Calculated properties

Formula & Symmetry & System & Functional & Result \\
\hline
monoclinic MgHg$_{2}$Cl$_{6}$ & No. 12 & - & HSE06+D3(BJ) & calculated min. direct gap 3.685 eV \\
tetragonal Sn$_{2}$PbSi & No. 122 & +2% strain applied along the [110] axis & optB88-vdW & mean density of states in a window of roughly ±0.2 eV centred on E$_{F}$ 0.097 states/eV per atom; strain energy E$_{s}$ 2.331 meV/atom; uniaxial normal stress (compression negative) 1.054 GPa \\
tetragonal TaRu$_{3}$Al$_{2}$ & No. 123 & keeping the TaRu$_{3}$In$_{2}$ lattice & r2SCAN+SOC & mean density of states in a window of roughly ±0.2 eV centred on E$_{F}$ 0.403 states/eV per atom \\
orthorhombic AuAg & No. 59 & - & r2SCAN & Debye temperature (elastic) 180.8 K \\